Compound  Symmetry  Case  Functional  Remark  ω_max(Γ) [cm^-1]
ordered PbS₀.₅Se₀.₅  R3m  -  PBE  without LO-TO splitting  214
ordered Ge₀.₇₅Si₀.₂₅  P3m1  -  PBEsol  without LO-TO splitting  390
AuHf₂  I4/mmm  +1.5% biaxial strain in the (001) plane  PBE  without LO-TO splitting  161
1T-hafnium diselenide  P3̄m1  +3% shear strain between [11-20] and [0001]  optB88-vdW  without LO-TO splitting  219
Ag₂Mg  Cmcm  at 8 GPa  MACE-MPA-0 (machine-learned potential)  without LO-TO splitting  272
Sb2Ga3As5  Cm  -  MACE-MPA-0 (machine-learned potential)  doubtful: the cells may differ in a second way, such as a distortion that only some of them made, so their differences needn't come from the stated change; without LO-TO splitting  249
CuAu-type In₀.₅Ga₀.₅As  -  -0.8% biaxial strain in the (001) plane  LDA  without LO-TO splitting  249
AlGa₂O₆Sc  R3  -  SevenNet-l3i5 (machine-learned potential)  without LO-TO splitting  661
ordered In₀.₅Al₀.₅N  P3m1  -  SevenNet-0 (machine-learned potential)  without LO-TO splitting  666
HfC (hafnium monocarbide)  P6₃mc  -  PET-OMat-S (machine-learned potential)  without LO-TO splitting  633
ordered Sc₀.₇₅Al₀.₂₅N  I4/mmm  -0.5% biaxial strain in the (001) plane  r2SCAN  without LO-TO splitting  604
InAlPAs  R3m  -  PET-OMat-S (machine-learned potential)  without LO-TO splitting  362
ordered Sn₀.₁Si₀.₄Ge₀.₅  I4̄  -  GFN1-xTB (tight binding)  without LO-TO splitting  341
C₆Si₅Sn  P31m  -  PBE  without LO-TO splitting  848
Al₅GeSn₂  P3m1  -  PET-MAD-S 1.6 (machine-learned potential)  without LO-TO splitting  348
NiAs-type titanium arsenide  P6₃/mmc  +0.8% biaxial strain in the (0001) plane  PBE  without LO-TO splitting  263